Task: estimate the HISS + one-dimensional multiphonon theory with HSE06 coupling result for Al on Si's site next to Ga on Si's site in diamond cubic Si [Fd-3m] (net spin 0 μB at charge 0 and 1 μB at charge -1) (remark: from an extrapolated curve; such values missed their lab check badly, and real capture can be far faster).
Answer: direct multiphonon capture cross-section at 300 K (electron capture at charge 0) 8.3e-17 cm²

Task: estimate the transition-state theory with Eckart tunneling on ωB97M-V//ωB97X-D3(BJ) result for the protonolysis reaction ZrF<sub>4</sub> + HN(CH<sub>3</sub>)<sub>2</sub> → Zr(N(CH<sub>3</sub>)<sub>2</sub>)F<sub>3</sub> + HF in the gas phase (remark: this method missed its lab check on rates).
Answer: log10 of the rate constant in cm³ molecule⁻¹ s⁻¹ (100 °C, high-pressure limit) -24.3, log10 of the rate constant in cm³ molecule⁻¹ s⁻¹ (200 °C, high-pressure limit) -21.8, log10 of the rate constant in cm³ molecule⁻¹ s⁻¹ (300 °C, high-pressure limit) -20.1 and log10 of the rate constant in cm³ molecule⁻¹ s⁻¹ (400 °C, high-pressure limit) -19.0

Q: What does HSE06 on r²SCAN geometries give for a Ga atom (bonded to 5 O; to 4 O without the defect; 2.13 Å from the defect) at an O vacancy holding one H (charge -1; as H on metal; the missing O was bonded to 3 Ga; nearest metals Ga at 1.9 Å, Ga at 2.1 Å, Ga at 2.4 Å, Ga at 2.7 Å and Ga at 3.4 Å) in amorphous ternary oxide containing indium and gallium in a mole ratio of 1 to 2 (remark: such values missed their lab check; a learned potential made the glass; it may ionize in a larger cell; metals trap two of the electrons, and in HSE06 such forms are almost never as stable as charge +1; the sign means little, as η is near 1)?
A: The quadrupole coupling C_Q of ⁷¹Ga is -16.3 MHz.

Q: What does r²SCAN+rVV10 give for one CO2 molecule in amorphous phase of As<sub>2</sub>Se<sub>3</sub> (solute at rest in its lowest-energy site in one amorphous cell, centred 2.96 Å from the nearest atom of the solute-free host, minimum solute–host separation r(O–As) = 3.15 Å) (remark: a learned potential made the glass)?
A: The harmonic wavenumber of the guest with the glass held still (7th highest mode) is 80 cm-1, the harmonic wavenumber of the guest with the glass held still (8th highest mode) is 70 cm-1 and the harmonic wavenumber of the guest with the glass held still (9th highest mode) is 40 cm-1.